Y-Ta co-doped Pbcn HfO2 (6.25 cat.% Y, 6.25 cat.% Ta), clamped to the polar phase's (001) plane at -2% biaxial strain, in its own lowest orientation, one quasi-random Hf28Y2Ta2O64 cell / r²SCAN+rVV10 (remark: not checked against measurements) / computed band gap (counting any defect levels): 4.8 eV
Ti-substituted Pca2₁ Hf0.75Zr0.25O2, 6.25% of cation sites, stress-free, one quasi-random Hf23Zr7Ti2O64 cell / HSE06 (remark: not checked against measurements) / computed band gap (counting any defect levels): 4.8 eV
wurtzite Al0.75Sc0.25N with Zr on 6.25% of the cation sites and compensating vacancies on 2.08% of the cation sites, (0001) film at -2% biaxial strain, one quasi-random Al32Sc12Zr3N48 cell, uniform polarization reversal through the layered hexagonal structure / HSE06 on r²SCAN+rVV10 geometries / computed band gap (at the transition state): 2.8 eV
Sr-Nb co-doped Pbcn HfO2 (6.25 cat.% Sr, 12.5 cat.% Nb), stress-free, one quasi-random Hf26Nb4Sr2O64 cell / HSE06 on r²SCAN+rVV10 geometries (remark: not checked against measurements) / computed band gap (counting any defect levels): 4.6 eV
wurtzite-type AlN with lithium substituted on 8.33% and phosphorus on 8.33% of the cation sites, stress-free, one quasi-random Al40Li4P4N48 cell, lowest unconstrained path found for polarization reversal in 48 formula units / HSE06 on r²SCAN+rVV10 geometries / computed band gap (at the transition state): 2.7 eV
Ca-doped m-ZrO2 (P21/c), 6.25 cat% Ca, with 3.12% compensating O vacancies, clamped to the polar phase's (001) plane at 0% biaxial strain, in its own lowest orientation, one quasi-random Zr30Ca2O62 cell / r2SCAN (remark: not checked against measurements) / computed band gap (counting any defect levels): 3.9 eV
TiO2:La,W (rutile, 2 La_Ti + 1 W_Ti in 16 f.u.), lowest arrangement found, stress-free, space group P1 / LDA (remark: not checked against measurements; the rutile cell is partly reconstructed; the rutile cell can't hold a distortion that may lower it) / computed band gap: 2.2 eV
polar o-phase of Hf0.5Zr0.5O2 (Pca2₁), (101) film at -2% biaxial strain, one quasi-random Hf16Zr16O64 cell, uniform polarization reversal with the polar and spacer layers swapping roles / HSE06 on r²SCAN+rVV10 geometries / computed band gap (at the transition state): 6.0 eV